Calculated properties

PBEsol ΔSCF on HSE06 geometries run on SiO2 on Si3N4, N atom (bonded to 3 Si at 1.71 to 1.76 Å; 1.8 Å from the defect's centre; 2.2 Å into the amorphous Si3N4 from the interface) at a Si dangling bond (backed by two N and one O) (charge +1; 1.9 Å into the amorphous Si3N4 from the interface) in a stack (remark: atoms' shifts narrowly missed their lab check; one small model of the interface) finished: N 1s chemical shift relative to the same atom in the absence of the defect = 1.13 eV, N 1s binding-energy shift excluding final-state screening, vs. the same atom with no defect = 1.18 eV, core-hole screening contribution to the N 1s shift with respect to the same atom in the absence of the defect = -0.05 eV